GeWO4 in P2/c was studied in an independent-particle absorption spectrum (r2SCAN+D4, shifted to HSE06's gap), where its IPA optical dielectric constant equals 5.10, its V-number equals 14.4, its polarization-dependent absorption edge shift equals 0.26 eV, its linear absorption coefficient at a wavelength of 350 nm equals 6.65 per μm and its theoretical energy of the absorption threshold above the fundamental gap equals 0.11 eV.
Li3BN2 in I4/mmm was studied in HSE06 hybrid DFT, where its theoretical direct gap E_g^dir equals 2.83 eV.